First-principles data

When the (100) surface of GaAlSb2 (space group P-4m2) (ending in AlSb over GaSb, from the bulk band edges) is calculated with hybrid DFT (HSE06), the electron affinity is 3.9 eV.
We ran hybrid DFT (HSE06) on Cd on Ga's site next to Ge on Ga's site in wurtzite GaN (space group P63mc) and found that its net spin moment (charge +1) is 1 μB and its net spin moment (charge 0) is 0 μB.
We ran hybrid DFT (HSE06) on Al_Zn–Cl_Se in zinc-blende ZnSe and found that its net spin moment (charge +2) is 0 μB.
When a (01-12)-oriented rhombohedral ZrFe6Ge4 surface (space group R-3m) (terminated by Ge over 2 Fe) is calculated with DFT (r2SCAN), the tensile surface stress averaged over directions is 2.1 N/m.
We ran DFT (r2SCAN) on a (103)-oriented tetragonal AgCuCdSiSe4 surface (space group I-4) (terminated by Se over Si, from the bulk band edges) and found that its ionization energy is 5.3 eV.
We ran r2SCAN with HSE06 band edges on the O_i defect in rhombohedral Ag3BO3 (space group R-3c) (at the chemical potentials of the host's decomposition phases) (remark: further charges may be stable) and found that its formation energy with Fermi level at valence band top (charge 0) is 1.58 eV, its formation energy with Fermi level at valence band top (charge -1) is 2.40 eV and its formation energy with Fermi level at valence band top (charge -2) is 3.68 eV.
We ran r2SCAN with HSE06 band edges on the Vac_Ni defect in orthorhombic Na2Mg2NiH6 (space group Pnma) and found that its transition level above valence band (+2/0) is 0.05 eV and its transition level below conduction band (+2/0) is 2.55 eV.
When Cl_O–Li_Ga in beta-Ga2O3 is calculated with hybrid DFT (HSE06), the net spin moment (charge +1) is 2 μB, the net spin moment (charge 0) is 1 μB and the net spin moment (charge -1) is 0 μB.
When the Cu_i defect in orthorhombic W2O3(PO4)2 (space group Pnma) is calculated with r2SCAN with HSE06 band edges (remark: further charges may be stable), the transition level above valence band (+2/+1) is 2.02 eV, the transition level below conduction band (+2/+1) is 1.94 eV, the transition level above valence band (+1/0) is 3.87 eV and the transition level below conduction band (+1/0) is 0.08 eV.
When a (102)-oriented tetragonal Y2AuIn surface (space group P4/mmm) (terminated by Y over AuIn) is calculated with DFT (r2SCAN), the outer atoms move out from slab middle (Y) is 0.14 Å.
We ran hybrid DFT (HSE06) on orthorhombic HfGeS4 (space group Cmc2_1) and found that its computed layer band gap is 1.89 eV.
When Ni on Zn's site in Cu2ZnGeTe4 (space group I-4) is calculated with r2SCAN+rVV10 with HSE06 band edges, the transition level above valence band (0/-1) is 0.54 eV and the transition level below conduction band (0/-1) is 0.01 eV.
When a (100)-oriented cubic TiRuRhGa surface (space group F-43m) (terminated by RuRh over TiGa) is calculated with DFT (r2SCAN), the work function is 4.0 eV.
When C on P's site in BaP10 (space group Cmc21) (site 4a at 0 0.45 0.94) is calculated with hybrid DFT (HSE06), the transition level above valence band (+1/0) is 0.15 eV, the transition level below conduction band (+1/0) is 1.80 eV, the transition level above valence band (0/-1) is 0.63 eV and the transition level below conduction band (0/-1) is 1.32 eV.
We ran DFT (r2SCAN) on a (100)-oriented monoclinic Ba2Pt3O8 surface (space group C2/m) (terminated by Ba over 3 O) (remark: The ionisation energy lies outside the usual range, so it may be wrong) and found that its outer atoms move out from slab middle (Ba) is -0.28 Å.
When trigonal Bi2Ge2Te5 (space group P-3m1) is calculated with r2SCAN+rVV10, the layer electron affinity is 4.63 eV, the layer thickness between outermost nuclei is 14.97 Å, the layer strain when freed is -0.4 %, the layer spacing in the crystal is 17.89 Å and the shortest contact between layers is 3.88 Å.
When the (001) surface of Ca6Al2O (space group C2/m) (ending in Ca over Al) is calculated with DFT (r2SCAN), the outer atoms move out from slab middle (Ca) is 0.19 Å.
We ran r2SCAN with HSE06 band edges on Ca on Ag's site in CaAg2O4 (space group I41/a) (in equilibrium with the phases into which the crystal would decompose) (remark: further charges may be stable) and found that its formation energy with Fermi level in mid gap is 2.50 eV.
When hexagonal BiSeBr (space group P6_3mc) is calculated with r2SCAN+rVV10, the layer thickness between outermost nuclei is 3.46 Å, the layer strain when freed is 0.0 %, the layer spacing in the crystal is 6.43 Å and the shortest contact between layers is 3.80 Å.
When N on Se's site in Zn2TeSe (space group Cm) (site 2a at 0.18 0 0.05) is calculated with r2SCAN+rVV10 with HSE06 band edges, the transition level above valence band (0/-1) is 0.05 eV and the transition level below conduction band (0/-1) is 2.05 eV.
We ran hybrid DFT (HSE06) on the (01-12) surface of SrZr(BO3)2 (space group R-3) (ending in O over B, O, O and SrZr, from the bulk band edges) and found that its ionization energy is 8.5 eV.
We ran DFT (r2SCAN) on C_Si–S_Si in diamond cubic Si and found that its transition level above valence band (+1/0) is 0.20 eV.
We ran r2SCAN+rVV10 with HSE06 band edges on the Si_Al defect in monoclinic Cu2Al2Te3Se (space group C2) and found that its transition level above valence band (+1/0) is 1.32 eV, its transition level below conduction band (+1/0) is 0.72 eV, its transition level above valence band (0/-1) is 1.32 eV and its transition level below conduction band (0/-1) is 0.72 eV.
We ran hybrid DFT (HSE06) on the Co_Ca defect in rhombohedral SrCaNF (space group R3m) and found that its transition level above valence band (+2/+1) is 0.29 eV, its transition level below conduction band (+2/+1) is 2.56 eV, its transition level above valence band (+1/0) is 1.32 eV, its transition level below conduction band (+1/0) is 1.53 eV, its transition level above valence band (0/-1) is 2.40 eV and its transition level below conduction band (0/-1) is 0.45 eV.
When the Vac_O defect in benitoite-type BaSi4O9 (Wyckoff position 12l (0.11, 0.44, 0.11)) is calculated with DD-RSH-CAM (remark: further charges may be stable), the transition level above valence band (+2/+1) is 3.79 eV, the transition level below conduction band (+2/+1) is 4.71 eV, the transition level above valence band (+1/0) is 4.89 eV and the transition level below conduction band (+1/0) is 3.61 eV.
We ran DFT (r2SCAN) on the (001) surface of Cr5Se8 (space group C2/m) (ending in half a plane of Se over Cr) and found that its work function is 5.7 eV.
When a (0001)-oriented rhombohedral TlDyTe2 surface (space group R-3m) (terminated by a half layer of Tl over Te, from the bulk band edges) is calculated with hybrid DFT (HSE06) (remark: 4f levels left out), the electron affinity is 2.4 eV.
We ran r2SCAN with HSE06 band edges on the F_S defect in tetragonal SrS3 (space group P-42_1m) (lattice site 4e (0.18, 0.68, 0.47), growth environment where the defect forms most readily) and found that its formation energy with Fermi level in mid gap is 1.22 eV.
We ran DFT (r2SCAN) on a random mixed crystal of La3Ir0.75Nb0.25O7 (space group Cmcm) and found that its mixing energy is -1.9 meV/atom, its interaction parameter is -0.112 eV per shared site, its net spin moment is 0.00 μB/atom, its density is 7.15 g/cm³ and its volume above Vegard's law is 0.5 %.
We ran r2SCAN with HSE06 band edges on the Vac_B defect in orthorhombic CaB4O7 (space group Pmn2_1) (Wyckoff site 4b, x = 0.25, y = 0.82, z = 0.02, growth conditions minimizing the defect formation energy) (remark: further charges may be stable) and found that its formation energy with Fermi level at valence band top (charge +3) is 2.13 eV, its formation energy with Fermi level at valence band top (charge +2) is 2.44 eV, its formation energy with Fermi level at valence band top (charge +1) is 3.41 eV, its formation energy with Fermi level at valence band top (charge 0) is 5.29 eV, its formation energy with Fermi level at valence band top (charge -1) is 6.98 eV and its formation energy with Fermi level at valence band top (charge -2) is 8.97 eV.
We ran hybrid DFT (HSE06) on a random mixed crystal of LaY0.25Ti0.75O3 (space group Pnma) and found that its computed band gap is 2.0 eV.
When La migration by the interstitial mechanism in ZnO (wurtzite, charge +3) is calculated with RPA+ on r2SCAN's orbitals (remark: In r2SCAN a form with the displaced host atom further from the guest, or the host further rearranged, lies up to 0.5 eV below the lowest compact form; this method missed its lab check), the migration barrier (in all three dimensions) is 1.34 eV.